Simulation summary

1. trigonal Hf2N2S [P-3m1, #164], +2.25% uniaxial strain parallel to [0001]: r²SCAN strain averaged over the two transverse directions -0.468 %